Computed values

| compound | system | method | remark | result |
|---|---|---|---|---|
| near-interface N vacancy complexed with 2 F atoms for Si₃N₄ on the polar faces of GaN | 1.4 Å into the amorphous Si3N4 from interface 2, the N face, (000-1), of GaN against Si3N4 | DFT-r2SCAN | one site in one model; the same calculation in HSE06 missed its lab check | defect transition level (+1/-1) above E_V of GaN 1.68 eV |
| C on N's site near the interface of Al2O3 on GaN(0001) | 1.5 Å into the GaN from interface 1, the Ga face, (0001), of GaN against Al2O3 | DFT-HSE06 | one site in one model; a metastable level; includes a wider rearrangement of the stack; this method missed its lab check | defect transition level (+2/+1) above E_V of GaN 1.16 eV |